compound & symmetry & system & functional & static relative permittivity \\
\hline
RbKMgH4 & I4mm, tetragonal & pressure: 5 GPa & PBEsol+D4 & 6.6 \\